shorted metal-ferroelectric-metal structure of Pca2_1 Hf0.5Zr0.5O2(001) with O-terminated IrO2(100) as top and bottom electrodes, 10 cation planes thick, ordered alloy, rutile IrO2 strained to fit the film, abrupt single-domain model, polarization counted from cubic fluorite, at the interface that the polarization points toward | r²SCAN+rVV10 (remark: not checked against measurements; the film became distorted at an interface; the film reconstructed here) | density of atomic contacts across the interface between film-side O and electrode-side Ir 7.6 per nm² | closest O(film)···Ir(electrode) contact 1.90 angstrom | average O(film)–Ir(electrode) bond length 2.02 angstrom | density of atomic contacts across the interface between film-side Hf and electrode-side O 5.0 per nm² | closest Hf(film)···O(electrode) contact 2.03 angstrom | average Hf(film)–O(electrode) bond length 2.12 angstrom